Simulation summary

Q: What does r²SCAN give for Ti₄In₃ in P6/mmm?
A: The bare Drude plasma energy is 3.38 eV, the lowest principal unscreened plasma frequency is 2.72 eV, the lowest plasmon energy is 14.50 eV, the solar absorptance of an opaque sample is 43 %, the luminous transmittance of a 10 nm thick film is 25 % and the width of the hyperbolic frequency range is 0.00 eV.

Q: What does r²SCAN give for hexagonal-diamond Ge in P63/mmc?
A: The energy above the convex hull is 16 meV atom⁻¹, the cohesive energy per atom is 3.86 eV/atom and the ρ is 5.28 g/cc.
Measurements on Ge (Fd-3m) find a cohesive energy of 377 kJ/mol, or 3.91 eV per atom (heat of atomization). Measurements on Ge (diamond cubic, Fd-3m) find a density of 5.323 g/cm³ (293 K).

Task: estimate the r²SCAN result for CrFe6Ge in P4/mmm.
Answer: N(EF) 0.91 per eV per atom

Task: estimate the r2SCAN+rVV10 result for Ag₂BiCl₆ in P4₂/mnm.
Answer: saturation magnetization 0.049 T and electron spin polarisation at εF -61 %

Task: estimate the HSE result for TlAlF₄ in P4/mmm.
Answer: calculated Eg^dir 5.53 eV, bandgap calculated with spin–orbit coupling (SOC) 5.24 eV and calculated minimum vertical band gap in the presence of SOC 5.29 eV

Q: What does r2SCAN+U+rVV10 give for Ni₂Ge(BO₃)₂ in R3̄?
A: The magnetization M is 0.00 Bohr magnetons per atom.

Task: estimate the r²SCAN result for Pd₃Ag₂Zn in Cmmm.
Answer: interband imaginary permittivity ε″ at 3 eV 8.8 and interband imaginary permittivity ε″ at 5 eV 4.5

Task: estimate the r²SCAN result for Nb4C2PS in P-6m2.
Answer: bulk modulus B0 215 GPa

Task: estimate the r2SCAN+rVV10 result for AgOF2 in C2.
Answer: calculated Eg^dir 0.87 eV

Task: estimate the HSE result for K₃NpTi₂Se₆ in C2/m.
Answer: calculated Eg 1.08 eV

Task: estimate the r2SCAN+U result for PrMnGeO₅ in P1̄ (remark: 4f moments left out).
Answer: relative change in magnetic moment per unit volumetric strain, (dM/M)/(dV/V) 0.20 and bulk modulus under hydrostatic loading 129 GPa

Q: What does r2SCAN+rVV10 give for PdSnI4 in C2/c?
A: The volume per atom is 35.9 A^3/atom.

Q: What does r²SCAN give for Ti6AsN4 in Cmcm?
A: The avg. Bader charge (Ti) is 1.53 e, the avg. Bader charge (As) is -1.75 e and the avg. Bader charge (N) is -1.86 e.

Task: estimate the r²SCAN result for La8CoCu2 in C2/m.
Answer: N(EF) 0.97 per eV per atom

Q: What does r2SCAN+rVV10 shifted to the HSE06 gap give for Cs₂SeCl₆ in Fm3̄m?
A: The n∞ is 2.06, the electronic part of the relative permittivity (εel) is 4.25, the optical constant n at 589 nm is 2.18, the Abbe's number is 11, the direct optical absorption onset E_onset at 1 μm⁻¹ is 3.50 eV and the calculated onset–gap separation (E_onset − E_gap) is 0.22 eV.

Q: What does r2SCAN+rVV10 give for K3LaPu2Se6 in C2/m?
A: The energy above the convex hull is 2 meV atom⁻¹, the cohesive energy per atom is 4.47 eV/atom and the ρ is 5.50 g/cc.

Q: What does r²SCAN give for La₃Ag₄Si₄ in Immm?
A: The shear modulus G is 45.8 GPa, the tensile modulus is 117 GPa, the Poisson's ratio is 0.28, the ρ is 6.74 g/cc, the bulk modulus under hydrostatic loading is 86.5 GPa and the universal anisotropy factor AU is 0.34.

Q: What does r2SCAN+rVV10 give for AuAlSe₂ in P4₂/m?
A: The avg. Bader charge (Au) is -0.04 e, the avg. Bader charge (Al) is 2.22 e and the avg. Bader charge (Se) is -1.09 e.

Q: What does r²SCAN give for 189Os Mössbauer spectroscopy of AcAlOsO₆ in P312?
A: The Os isomer shift relative to a ¹⁸⁹Ir source is -1.02 mm/s.

Task: estimate the r²SCAN result for cubic Sc2O3 in Ia-3.
Answer: elastic stiffness C11 287 GPa, elastic stiffness C12 130 GPa and elastic stiffness C44 92.5 GPa

Q: What does r2SCAN+rVV10 give for C₁₃H₁₀O₃ in P1̄?
A: The C 2p electron count per atom (filled states) is 2.6, the DOS-weighted average of E − E_VBM over occupied C 2p states is -5.14 eV, the H 1s electron count per atom (filled states) is 0.7, the DOS-weighted average of E − E_VBM over occupied H 1s states is -5.51 eV, the O 2p electron count per atom (filled states) is 4.2 and the DOS-weighted average of E − E_VBM over occupied O 2p states is -4.83 eV.

Q: What does HSE give for Tl₂NiTiO₆ in C2/m?
A: The calculated Eg is 1.68 eV.

Q: What does r²SCAN give for Pt₂Cu₃Zn₈ in C2/m?
A: The width of the hyperbolic frequency range is 0.00 eV and the avg. Im ε_inter for λ from 800 to 2500 nm is 53.

Task: estimate the r²SCAN result for Zr₄IrPd in P4/mcc.
Answer: (ρλ)_max (worst transport axis) 19.9 ×10⁻¹⁶ Ω m²

Task: estimate the r2SCAN+rVV10 result for Ba₂ScAlSe₅ in Cmc2₁.
Answer: electron effective mass mn* (density of states) 0.68 m_0, Nc at 300 K 1.4e+19 cm⁻³, energy difference between the first and second conduction bands 0.33 eV, effective mass (holes) 1.3 m_0, hole density-of-states effective mass 1.7 m_0 and effective density of states in the valence band at 300 K 5.4e+19 cm⁻³

Task: estimate the r²SCAN result for Y₅ScZn₄ in Pmmm.
Answer: magnetization M 0.05 Bohr magnetons per atom

Task: estimate the r²SCAN result for Sc6PdGa2 in Immm.
Answer: (ρλ)_max (worst transport axis) 72.5 ×10⁻¹⁶ Ω m² and degree of spin polarization of the current 0.0 %

Q: What does r²SCAN give for Sr₂UVS₆ in P1̄?
A: The energy above the convex hull is 43 meV atom⁻¹, the cohesive energy per atom is 4.97 eV/atom, the ρ is 4.63 g/cc and the SOC-corrected formation energy is -1.831 eV/atom.

Q: What does r²SCAN give for HfTa₂Ru in Immm?
A: The Hf 5d partial density of states at the Fermi level per eV per Hf atom is 0.37, the Ta 5d partial density of states at the Fermi level per eV per Ta atom is 0.44 and the Ru 4d partial density of states at the Fermi level per eV per Ru atom is 0.18.

Task: estimate the r2SCAN+rVV10 result for In4S3 in Pnnm.
Answer: energy above the convex hull 21 meV atom⁻¹, cohesive energy per atom 3.42 eV/atom and ρ 5.20 g/cc

Task: estimate the r²SCAN result for TlRhMo2O8 in P-3m1.
Answer: calculated Eg^dir 2.19 eV and bandgap calculated with spin–orbit coupling (SOC) 2.06 eV

Q: What does r²SCAN give for MgZrCu3 in Cmcm?
A: The Vzz at the Mg nucleus is 0.12 ×10²¹ V/m², the EFG asymmetry (Mg) is 0.07, the modulus of the magnesium nuclear quadrupole coupling e²Qq/h is 0.569 MHz, the highest zero-field quadrupole resonance frequency of the Mg nuclei is 0.171 MHz, the Vzz at the Zr nucleus is 5.83 ×10²¹ V/m² and the EFG asymmetry (Zr) is 0.12.